monoclinic BiSbSeTe2 (C2/m) by r2SCAN+D3(BJ) => calculated smallest direct gap 0.298 eV
KAuCl4 (I4/mcm) by HSE06@PBE => calculated smallest direct gap 2.856 eV